Computed values

r²SCAN predicts that vacancy-ordered double perovskite Cs<sub>2</sub>TeCl<sub>6</sub> (space group Fm-3m) has a wavenumber of the lowest-lying optical phonon at the Brillouin zone centre (negative if imaginary) of 46.45 cm^-1 and a mean electronic dielectric constant ε<sub>∞</sub> of 3.120.

PBEsol predicts that a free-standing 2D crystal of AlSb (-0.75% uniaxial strain in its plane, at right angles to a shortest lattice vector) has a wavenumber of the lowest-lying optical phonon at the Brillouin zone centre (negative if imaginary) of 52.28 cm^-1.

rigid-ion Morse (force field) gives MgZnO<sub>2</sub> (space group P-4m2) (+2.4% biaxial strain in the (100) plane, other dimensions held) a wavenumber of the lowest-lying optical phonon at the Brillouin zone centre (negative if imaginary) of 194.8 cm^-1.

rev-vdW-DF2 predicts that NbTaN2 (space group P-3m1) has a wavenumber of the lowest-lying optical phonon at the Brillouin zone centre (negative if imaginary) of 172.4 cm^-1.